pristine (100) surface of TiN, reaction WF6 → WF5* + F* at a full inhibitor layer of acetylacetone (enol) (bound by Hacac → C5H7O2* + ½ H2; 3.4 per nm²), less one molecule per cell,, cell footprint 1.78 nm², gas pressure set to 10 Pa
functional: transition-state theory on optB88-vdW//r²SCAN+rVV10
remark: not checked against measurements; from a constrained structure, not a true saddle; its electronic state is in doubt; the adsorbed precursor is ionized, so this holds only at about one per cell; the rate leaves out the wait in a deeper state, so may be far too fast; the top may be a constrained point on the way into the layer; with estimated vibrations
Arrhenius activation energy E_a with the adsorbed state as initial state, T = 400 °C: 0.46 eV
lg(k/s⁻¹) for the reaction starting from the adsorbed state, 400 °C: 8.7

gas-phase reaction Zn(SMe)2 → Zn(SMe) + SMe
functional: a collision-limit estimate on ωB97M-V//PBE0-D3(BJ)
remark: not checked against measurements
upper bound on log10(k∞/s⁻¹) at 200 °C: -16.5
upper bound on log10(k∞/s⁻¹) at 300 °C: -10.3
upper bound on log10(k∞/s⁻¹) at 400 °C: -6.0

gas-phase reaction BCl2(OEt) → BCl2(OH) + C2H4
functional: transition-state theory on ωB97M-V//PBE0-D3(BJ)
remark: not checked against measurements
log10 of the HPL rate constant k∞ in s⁻¹ at 200 °C: -14.2
log10 of the HPL rate constant k∞ in s⁻¹ at 300 °C: -9.3
log10 of the HPL rate constant k∞ in s⁻¹ at 400 °C: -5.8

bilayer of WSSe (Se-W-S from the bottom) on MoSSe (S-Mo-Se from the bottom) sliding from AbA BaB to AbA CbC stacking, bottom-up stacking notation, uppercase anions, strained into a commensurate 1×1 cell
functional: r²SCAN+rVV10
remark: not checked against measurements
lattice constant: 3.236 Å
biaxial strain of the MoSSe (S-Mo-Se from the bottom) layer: 0.02 %
magnitude of the electrostatic potential step across a lone MoSSe layer on this lattice: 0.741 V
biaxial strain of the WSSe (Se-W-S from the bottom) layer: -0.02 %
magnitude of the electrostatic potential step across a lone WSSe layer on this lattice: 0.716 V
change in the potential step ΔV = V(vacuum above) − V(vacuum below): -3.4 mV